Calculated properties

[r2SCAN + Landauer transport] the bcc Mo(110) / Si-terminated fluorite CoSi2(111) junction, listed from the bottom up, matched at 12:7 surface cells, strained by up to 1.7%, each crystal's close-packed rows turned from the last one's by 24° (remark: this method missed its lab check on sharp joins of pure metals; an idealized interface): specific resistance = 1.78 fΩ m², mean electron reflection probability (incident from the lower Mo) = 69.1 %, mean electron reflection probability (incident from the upper CoSi2) = 56.9 %, Landauer conductance per area = 0.3531 ×10¹⁵ S/m²
[transition-state theory on r2SCAN+rVV10] otherwise clean Ge(001)-2×1, strained by +1.5% in its plane, reaction BH2* → BH* + H* (decomposition of an adsorbed fragment; the group's H moves to a surface Ge atom that is three or more bonds from its site, and its B atom bonds to a surface Ge atom that is bonded to its site) at the two atoms of one dimer (Ge-BH2 and Ge-H), 2.64 nm² cell (remark: this method missed its lab check on barriers; the surface rearranged as it relaxed): log10 of the rate constant of crossing the barrier in s⁻¹ (300 °C) = -1.2, log10 of the rate constant of crossing the barrier in s⁻¹ (400 °C) = 0.9, log10 of the rate constant of crossing the barrier in s⁻¹ (500 °C) = 2.5
[r2SCAN+rVV10] P21/c ZrO2 co-doped with 3.12% La on the cation sublattice and 1.56% Cl on the anion sublattice, fully relaxed, single Zr31LaO63Cl SQS: effective coordination number of La = 6.0, mean bond length of La = 2.354 Å, effective coordination number of Zr = 6.7, mean bond length of Zr = 2.147 Å, effective coordination number of O = 3.4, mean bond length of O = 2.150 Å
[HSE06 ΔSCF on r2SCAN geometries] melt-quenched amorphous InGaZnO4 (quench rate 270 K/ps), In atom (with a share of the trapped electrons; neighbours O at 2.14, 2.24, 2.25 and 2.48 Å; nearest metal In at 2.86 Å; 1.78 Å from the defect) at an O vacancy holding one H (charge -1; as H on metal; the missing O was bonded to 2 In and 1 Ga; nearest metals In at 1.8 Å, Ga at 2.1 Å, In at 2.4 Å, In at 3.5 Å and Ga at 3.5 Å) (remark: not checked against measurements; a learned potential made the glass; it may ionize in a larger cell; metals trap two of the electrons, and in HSE06 such forms are almost never as stable as charge +1; without the cell's charged background, about 0.2 eV higher per unit of positive charge): core-level In 3d binding-energy shift (relative to its element's mean in the defect-free film) = -0.71 eV
[r²SCAN] Mo2N (molybdenum nitride) (I4_1/amd, #141), Cu diffusing by the vacancy mechanism, substituting for Mo, as a complex with a vacant Mo site (remark: not checked against measurements; the host's order may not be its lowest; the perfect host can distort, which makes this less sure; activation energies built on it missed their lab check): migration barrier (in all three dimensions) = 2.74 eV, top of the highest hop in which the guest moves (above the lowest guest-vacancy pair) = 0.10 eV
[r2SCAN ΔSCF on r2SCAN+rVV10 geometries] bare MgO(100) surface, C atom (bonded to 3 H and N; one of 4 alike) of intact adsorbed Zr(NEtMe)4, at a coverage of 0.71/nm² (remark: its lab check passed, but had no case like this): core-level C 1s binding energy (from the vacuum level of the adsorbate-free surface, calibrated to one measured line) = 289.95 eV
[rev-vdW-DF2] the reaction SiI3* → SiI2* + I* on Si-terminated TiSi(210) (axes b < c < a) (remark: not checked against measurements; an adsorbate has partly split; a bond is so stretched that an adsorbate may be little more than its pieces): reaction energy (each species adsorbed separately) = -0.44 eV
[rev-vdW-DF2] Ti(CH3CH(CH3)O)3* → Ti(CH3CH(CH3)O)2* + CH3CH(CH3)O* on the Al-terminated Al3Ti(110) surface (remark: this method missed its lab check): activation barrier from the adsorbed reactant = 0.96 eV